Calculated properties

LiAcHf2N4 [Cmcm] by r2SCAN => shortest Li–N bond length 1.91 angstrom, shortest Hf–N bond length 2.15 angstrom, shortest Ac–N bond length 2.57 angstrom
Hf2ZrNiPd3As4 [Pm] by r2SCAN => shortest Ni–As bond length 2.40 angstrom, shortest Pd–As bond length 2.45 angstrom, shortest Hf–As bond length 2.63 angstrom, shortest Zr–As bond length 2.72 angstrom
V4AlC2P [P-6m2] by r2SCAN => shortest V–C bond length 2.01 angstrom, shortest V–P bond length 2.38 angstrom, shortest V–Al bond length 2.74 angstrom
Tl3Zn2NiF9 [P-3m1] by r²SCAN+U => shortest Ni–F bond length 2.04 angstrom, shortest Zn–F bond length 2.06 angstrom, shortest Tl–F bond length 2.90 angstrom
Fe3Co5 [R-3m] by r2SCAN => shortest Fe–Co bond length 2.44 angstrom, minimum Co–Co interatomic distance 2.45 angstrom
BiSbS3 [C2/m] by r²SCAN+rVV10 => shortest Sb–S bond length 2.50 angstrom, shortest Bi–S bond length 2.69 angstrom
C12H16Cl2N4Ni [P2_1/c] by r²SCAN+rVV10 => shortest N–H bond length 1.02 angstrom, shortest H–C bond length 1.08 angstrom, minimum C–C interatomic distance 1.39 angstrom, shortest N–Ni bond length 2.08 angstrom, shortest H–Cl bond length 2.22 angstrom
Li5TiP3 [C2/c] by r2SCAN => shortest Ti–P bond length 2.34 angstrom, shortest Li–P bond length 2.45 angstrom